Calculated properties

formula, space group, system, functional, remark, surface energy [J m⁻²]
Al₂VO₅ (aluminum vanadium oxide), No. 63, "(001) slab, 14.3 Å thick film", DFT-HSE06, doubtful: it includes the strain energy of another functional's geometry, 0.94
intermetallic Rh₄Pt(110) slab, No. 87, 8.5 Å thick film, r2SCAN+SOC, doubtful: it includes the strain energy of another functional's geometry, 2.71
copper disulphide(101̄0) slab, No. 166, 8.4 Å thick film, r2SCAN+D3(BJ)-ATM, "doubtful: the cells may differ in a second way, such as a distortion that only some of them made, so their differences needn't come from the stated change", 0.57
intermetallic SrCa₅Zn₆(010) slab, No. 65, 7.8 Å thick film, DFT-PBEsol, -, 0.80
Sr₂OTe(110) slab, No. 63, 12.2 Å thick film, SevenNet-0+D3(BJ) (machine-learned potential), -, 0.71
Li₂CeN₂ (lithium cerium nitride), No. 164, "(101̄1) slab, 8.0 Å thick film", DFT-PBEsol, -, 0.77
Pt5PdGe2Si, Amm2, "(010) surface, 5.7 Å film", DFT-r2SCAN, -, 1.43
Ba₂PtSi (barium platinum silicide), No. 160, "(112̄0) slab, 6.5 Å thick film", DFT-r2SCAN, -, 0.55
Sc5Sb4S, I4/mmm, "(110) surface, 11.4 Å film", PET-OMAD-S (machine-learned potential), -, 0.52
CaPt2GeSi, P4/nmm, "(100) surface, 6.4 Å film", rev-vdW-DF2, doubtful: it includes the strain energy of another functional's geometry, 1.10
intermetallic In₄Bi(010) slab, No. 12, 9.4 Å thick film, rMS-RPBEl, doubtful: it includes the strain energy of another functional's geometry, 0.30
ordered Ba₀.₅Ca₀.₅S(112̄0) slab, No. 194, 10.4 Å thick film, PET-OMat-S (machine-learned potential), -, 0.61